an O vacancy near the SiO₂/Si₃N₄ interface (0.4 Å into the amorphous Si3N4 from interface 2, at a site bonded to 2 Si) was studied in r2SCAN meta-GGA (remark: one site in one model; one charge is only metastable; the glass itself may hold the carrier; the same calculation in HSE06 missed its lab check), where its Et − Ev (+2/0), a-Si₃N₄ equals -0.09 eV and its Et − Ev (+1/0), a-Si₃N₄ equals -0.47 eV.
Within ωB97M-V/SMD//B3LYP-D4, the first transition state in the aqueous cleavage of the Hf-O bond of Hf(OH)3-OZr(OH)3 (a cluster model of doped or mixed HfO2) by F⁻ (3 further explicit waters, etchant at 1 mol/L, a path on which the metal first binds the new group; at this point: Hf-F forms) is found to have a WBI(Hf–O_leaving) of 0.78, an IAO atomic charge at the Hf centre of 1.74 e, an IAO charge on the leaving O of -0.86 e and a forming-bond Hf–F Wiberg index of 0.08.
H at an interstitial site in amorphous In-Ga-Zn oxide (In:Ga:Zn = 5:1:6 at. ratio) (162-atom sample no. 6, Fermi level at the conduction band minimum, against ½H2) was studied in DD-PBE0 (remark: a learned potential made the glass; not checked against measurements), where its E_f at the most stable site (q = +1) equals -0.61 eV and its defect formation energy at the lowest-energy site (q = -1, only the hydride counted for q = -1) equals 0.52 eV.
Within RPBE-D3//r2SCAN+rVV10, AlMe2Cl adsorbed on aminated monoclinic HfO2(001), with 3.8 bridging NH2 and 3.8 bridging OH per nm² (coverage 0.95 per nm², intact) (remark: not checked against measurements; counts from the monomer, though the vapour can be largely dimers; the surface is metastable, as it has a lower form) is found to have an adsorption energy, defined as E(adsorbate/surface) − E(surface) − E(free adsorbate) of -1.69 eV.
SiH4 adsorbed on bare MgO(100) (coverage 0.71 per nm², intact) was studied in ωB97M-V//r2SCAN+rVV10 (remark: not checked against measurements), where its adsorption energy, defined as E(adsorbate/surface) − E(surface) − E(free adsorbate) equals -0.35 eV.
Within optB88-vdW//rev-vdW-DF2, CH3C(C)C(CH3)CHO adsorbed on Ru(10-15) (remark: the same calculation in rev-vdW-DF2 missed its lab check) is found to have a formation energy relative to CH₄(g), H₂O(g) and H₂(g) of 3.96 eV.
the second transition state in the aqueous cleavage of the Si-N bond of Si(OH)3-NH2 (a cluster model of silicon nitride) by water (helped by NH4⁺) (3 further explicit waters, etchant at 1 mol/L, associative path; at this point: 2 H transfers) was studied in B3LYP-D4/C-PCM, where its Si-N bond distance (bond to the leaving group) equals 1.939 Å and its abs(ν_imag) equals 1017 cm-1.
Within optB86b-vdW on r2SCAN geometries, vacancy-mediated migration of cobalt in C1 Mo2 (#60) (on Mo's site, paired with a vacancy of Mo, axes a < c < b) is found to have a magnetic moment of Co in the lowest-energy state of 0.0 μ_B.